First-principles data

DFT-r2SCAN gives O at a vacancy trap site in elemental rhodium (No. 225) (O coordinated by 3 Rh) a minimum O-Rh distance of 1.99 Å and a d(O–V_Rh) with the vacancy at the nearest ideal Rh site of 1.01 Å.